Calculated properties

Within r²SCAN, KRbH2F4 in I422, no. 97 is found to have a volume of 14.4 Å³/atom.